FeIn2Cl8 in C2/m by r2SCAN+U+rVV10 shifted to the HSE06 gap -> lowest photon energy with direct absorption coefficient α_dir ≥ 1 μm⁻¹ 4.13 eV, calculated optical absorption onset relative to Eg 0.72 eV, lowest photon energy with direct absorption coefficient α_dir ≥ 10 μm⁻¹ 4.35 eV, absorption coefficient at 589 nm from direct transitions 0.00 per μm, ideal solar cell efficiency for a 0.5 μm thick absorber with direct absorption only 0.1 %
triclinic Zn3Mn2Ta4O16 in P1 by r2SCAN+U shifted to the HSE06 gap -> lowest photon energy with direct absorption coefficient α_dir ≥ 1 μm⁻¹ 3.24 eV, calculated optical absorption onset relative to Eg 0.09 eV, lowest photon energy with direct absorption coefficient α_dir ≥ 10 μm⁻¹ 3.98 eV, absorption coefficient at 589 nm from direct transitions 0.00 per μm, ideal solar cell efficiency for a 0.5 μm thick absorber with direct absorption only 2.1 %
triclinic C3H4LiN7O in P-1 by r2SCAN+rVV10 shifted to the HSE06 gap -> lowest photon energy with direct absorption coefficient α_dir ≥ 1 μm⁻¹ 5.75 eV, calculated optical absorption onset relative to Eg 0.79 eV, lowest photon energy with direct absorption coefficient α_dir ≥ 10 μm⁻¹ 5.76 eV, absorption coefficient at 589 nm from direct transitions 0.00 per μm, ideal solar cell efficiency for a 0.5 μm thick absorber with direct absorption only 0.0 %
rhombohedral Na3Pa3UN8 in R-3m by r2SCAN shifted to the HSE06 gap -> lowest photon energy with direct absorption coefficient α_dir ≥ 1 μm⁻¹ 3.59 eV, calculated optical absorption onset relative to Eg 0.34 eV, lowest photon energy with direct absorption coefficient α_dir ≥ 10 μm⁻¹ 4.00 eV, absorption coefficient at 589 nm from direct transitions 0.00 per μm, ideal solar cell efficiency for a 0.5 μm thick absorber with direct absorption only 1.0 %
monoclinic (NH4)2CuF4·2H2O in C2/c by r2SCAN+rVV10 shifted to the HSE06 gap -> lowest photon energy with direct absorption coefficient α_dir ≥ 1 μm⁻¹ 4.97 eV, calculated optical absorption onset relative to Eg 0.00 eV, lowest photon energy with direct absorption coefficient α_dir ≥ 10 μm⁻¹ 5.95 eV, absorption coefficient at 589 nm from direct transitions 0.00 per μm, ideal solar cell efficiency for a 0.5 μm thick absorber with direct absorption only 0.0 %
monoclinic CoC4O4·6H2O in P21/c by r2SCAN+U+rVV10 shifted to the HSE06 gap -> lowest photon energy with direct absorption coefficient α_dir ≥ 1 μm⁻¹ 3.99 eV, calculated optical absorption onset relative to Eg 0.13 eV, lowest photon energy with direct absorption coefficient α_dir ≥ 10 μm⁻¹ 5.28 eV, absorption coefficient at 589 nm from direct transitions 0.00 per μm, ideal solar cell efficiency for a 0.5 μm thick absorber with direct absorption only 0.0 %
orthorhombic NaMg2AlF8 in Cmmm by r2SCAN shifted to the HSE06 gap -> lowest photon energy with direct absorption coefficient α_dir ≥ 1 μm⁻¹ 9.40 eV, calculated optical absorption onset relative to Eg 0.12 eV, lowest photon energy with direct absorption coefficient α_dir ≥ 10 μm⁻¹ 10.34 eV, absorption coefficient at 589 nm from direct transitions 0.00 per μm, ideal solar cell efficiency for a 0.5 μm thick absorber with direct absorption only 0.0 %
trigonal SrCa2O3 in P-3m1 by r2SCAN shifted to the HSE06 gap -> lowest photon energy with direct absorption coefficient α_dir ≥ 1 μm⁻¹ 5.31 eV, calculated optical absorption onset relative to Eg 0.31 eV, lowest photon energy with direct absorption coefficient α_dir ≥ 10 μm⁻¹ 5.51 eV, absorption coefficient at 589 nm from direct transitions 0.00 per μm, ideal solar cell efficiency for a 0.5 μm thick absorber with direct absorption only 0.0 %
post-perovskite magnesium metagermanate by r2SCAN shifted to the HSE06 gap -> lowest photon energy with direct absorption coefficient α_dir ≥ 1 μm⁻¹ 4.84 eV, calculated optical absorption onset relative to Eg 0.11 eV, lowest photon energy with direct absorption coefficient α_dir ≥ 10 μm⁻¹ 6.03 eV, absorption coefficient at 589 nm from direct transitions 0.00 per μm, ideal solar cell efficiency for a 0.5 μm thick absorber with direct absorption only 0.0 %
triclinic C24H22Cl2CoN6O2 in P-1 by r2SCAN+rVV10 shifted to the HSE06 gap -> lowest photon energy with direct absorption coefficient α_dir ≥ 1 μm⁻¹ 4.38 eV, calculated optical absorption onset relative to Eg 0.60 eV, lowest photon energy with direct absorption coefficient α_dir ≥ 10 μm⁻¹ 6.06 eV, absorption coefficient at 589 nm from direct transitions 0.00 per μm, ideal solar cell efficiency for a 0.5 μm thick absorber with direct absorption only 0.0 %
triclinic ZnAuF5 in P-1 by r2SCAN shifted to the HSE06 gap -> lowest photon energy with direct absorption coefficient α_dir ≥ 1 μm⁻¹ 4.15 eV, calculated optical absorption onset relative to Eg 0.31 eV, lowest photon energy with direct absorption coefficient α_dir ≥ 10 μm⁻¹ 4.25 eV, absorption coefficient at 589 nm from direct transitions 0.00 per μm, ideal solar cell efficiency for a 0.5 μm thick absorber with direct absorption only 0.0 %
KZnB3O6 in P-1 by r2SCAN shifted to the HSE06 gap -> lowest photon energy with direct absorption coefficient α_dir ≥ 1 μm⁻¹ 6.76 eV, calculated optical absorption onset relative to Eg 0.35 eV, lowest photon energy with direct absorption coefficient α_dir ≥ 10 μm⁻¹ 7.81 eV, absorption coefficient at 589 nm from direct transitions 0.00 per μm, ideal solar cell efficiency for a 0.5 μm thick absorber with direct absorption only 0.0 %
tetragonal Sr2FeO3Cl in P4/nmm by r2SCAN+U shifted to the HSE06 gap -> lowest photon energy with direct absorption coefficient α_dir ≥ 1 μm⁻¹ 4.02 eV, calculated optical absorption onset relative to Eg 0.13 eV, lowest photon energy with direct absorption coefficient α_dir ≥ 10 μm⁻¹ 4.16 eV, absorption coefficient at 589 nm from direct transitions 0.00 per μm, ideal solar cell efficiency for a 0.5 μm thick absorber with direct absorption only 0.0 %
C9H7Br2NO2 in Cc by r2SCAN+rVV10 shifted to the HSE06 gap -> lowest photon energy with direct absorption coefficient α_dir ≥ 1 μm⁻¹ 4.39 eV, calculated optical absorption onset relative to Eg 0.00 eV, lowest photon energy with direct absorption coefficient α_dir ≥ 10 μm⁻¹ 4.45 eV, absorption coefficient at 589 nm from direct transitions 0.00 per μm, ideal solar cell efficiency for a 0.5 μm thick absorber with direct absorption only 0.0 %
BaAl4S7 in Pmn21 by r2SCAN shifted to the HSE06 gap -> lowest photon energy with direct absorption coefficient α_dir ≥ 1 μm⁻¹ 4.58 eV, calculated optical absorption onset relative to Eg 0.43 eV, lowest photon energy with direct absorption coefficient α_dir ≥ 10 μm⁻¹ 4.98 eV, absorption coefficient at 589 nm from direct transitions 0.00 per μm, ideal solar cell efficiency for a 0.5 μm thick absorber with direct absorption only 0.0 %
monoclinic Cs5PuO6 in C2/m by r2SCAN shifted to the HSE06 gap -> lowest photon energy with direct absorption coefficient α_dir ≥ 1 μm⁻¹ 3.49 eV, calculated optical absorption onset relative to Eg 0.09 eV, lowest photon energy with direct absorption coefficient α_dir ≥ 10 μm⁻¹ 3.59 eV, absorption coefficient at 589 nm from direct transitions 0.00 per μm, ideal solar cell efficiency for a 0.5 μm thick absorber with direct absorption only 1.3 %